First-principles data

W(OH)(a) → W(a) + OH(a) on the (110) face of tungsten was studied in rev-vdW-DF2, where its tungsten-oxygen distance in the activated complex (bond being broken) equals 2.93 Å, its ν$_{imag}$ of the transition state (magnitude, slab frozen) equals 147 cm-1, its net QTAIM charge on the adsorbate in the transition state equals -0.65 e and its ΔE$_{ZPE}$‡ for the forward reaction equals 0.00 eV.
WOI$_{2}$(ads) → WI$_{2}$(ads) + O(ads) on Si-terminated tetragonal WSi$_{2}$(112) was studied in rev-vdW-DF2 (remark: the saddle has no imaginary mode on a rigid slab; the barrier may be too low, as DFT didn't follow the whole path), where its tungsten-oxygen distance in the activated complex (bond being broken) equals 3.23 Å, its net QTAIM charge on the adsorbate in the transition state equals -1.77 e and its ΔE$_{ZPE}$‡ for the forward reaction equals -0.02 eV.